Formula	Case	Functional	Remark	Result
isolated slab with 8 metal-atom layers built from bulk ferroelectric Pca21 Hf0.5Zr0.5O2 in the (011) orientation	pristine surfaces, after in-plane lattice relaxation, polar axis [001], Hf and Zr occupying alternate planes, areas and face polarity assigned from the unrelaxed cut	r2SCAN+rVV10	not checked against measurements; the film left that phase as it relaxed, and what it became depends on the search	effective coordination number in cation layer 1 (counted from the polarization's positive face) 5.9; effective coordination number in cation layer 2 (counted from the polarization's positive face) 6.7; effective coordination number in cation layer 3 (counted from the polarization's positive face) 6.6; effective coordination number in cation layer 4 (counted from the polarization's positive face) 6.6; effective coordination number in cation layer 5 (counted from the polarization's positive face) 6.6; effective coordination number in cation layer 6 (counted from the polarization's positive face) 6.6
free-standing rs-MgO(100) (bulk space group Fm-3m, thickness of 8 cation layers)	2×2 supercell, 4 HF adsorbed on each surface per 35 Å² cell	r2SCAN+rVV10	not checked against measurements; it may have no barrier to the lower form; sensitive to the arrangement of H; only metastable	effective coordination number in cation layer 1 (counted from the face with the higher vacuum level) 5.2; effective coordination number in cation layer 2 (counted from the face with the higher vacuum level) 6.0; effective coordination number in cation layer 3 (counted from the face with the higher vacuum level) 6.0; effective coordination number in cation layer 4 (counted from the face with the higher vacuum level) 6.0; effective coordination number in cation layer 5 (counted from the face with the higher vacuum level) 6.0; effective coordination number in cation layer 6 (counted from the face with the higher vacuum level) 6.0